Calculated properties

Ge incorporated on the La sublattice (Ge_La) in A-La2O3 (charge 0, spin 1/2, about C3v symmetry, nucleus: La with 7 O at 2.38 to 2.76 Å, 5.22 Å from the atom with the most spin, mean of 3 alike) was studied in HSE06 hybrid DFT (remark: this charge is never the stable one; the isotropic part lacks core polarization), where its ¹³⁹La Fermi contact hyperfine coupling equals 8.26 MHz and its ¹³⁹La dipolar hyperfine term A_dip (A∥ = A_iso + 2A_dip) equals 0.17 MHz.